Calculated properties

ordered Ga₀.₈Al₀.₂As (I4̄), (001) biaxial strain, ε = -1.6% / PBEsol / CBM effective mass: 0.05 m_0